Co4Ge3Sb6Te3(10-11) surface (space group #148), spin-restricted by r²SCAN -> ionization energy 4.72 eV
RhIrSe3(01-12) surface (space group #148) by r2SCAN+rVV10 -> ionization energy 5.12 eV
TiReO4 (space group P2/c), (110) surface by r2SCAN+rVV10 -> ionization energy 5.52 eV
CaLaAgSe2S(011) surface (space group #63) by r²SCAN -> ionization energy 5.30 eV
HgGa2O4(001) surface (space group #62) by r²SCAN -> ionization energy 6.27 eV
MgBeSiO4 (space group Pnma), (121) surface by r²SCAN -> ionization energy 6.68 eV
CTe2(100) surface (space group #64) by r2SCAN+rVV10 -> ionization energy 5.25 eV
CuReO4 (space group I-4), (100) surface by r2SCAN+U -> ionization energy 6.61 eV
KNaPbCd3O6(11-24) surface (space group #151) by r²SCAN -> ionization energy 4.82 eV
Co4Al2O9 (space group P-3c1), (01-12) surface, no spin by r²SCAN -> ionization energy 5.65 eV
Pb4Sn2TaAsO13 (space group Pmn21), (010) surface by r²SCAN -> ionization energy 6.08 eV
ilmenite-type ZnSnO3(0001) surface by r2SCAN+rVV10 -> ionization energy 7.07 eV